{"formula": "wurtzite ZnO", "sg": "P63mc", "case": "+1% uniaxial strain along [1-100], other dimensions held", "xc": "HSE06", "calculated VBM–CBM gap [eV]": 2.33, "experiment": "unstrained ZnO (P63mc): band gap = 3.2 eV (bulk)"}
{"formula": "NiPd2Ta", "sg": "No. 123", "xc": "HSE06", "calculated VBM–CBM gap [eV]": 0.00}
{"formula": "AsBeK2PRb2", "sg": "No. 160", "case": "-3% uniaxial strain along [11-20]", "xc": "LDA", "calculated VBM–CBM gap [eV]": 0.41}
{"formula": "Br3H2I2In", "sg": "No. 1", "xc": "RS-DDH", "calculated VBM–CBM gap [eV]": 4.52}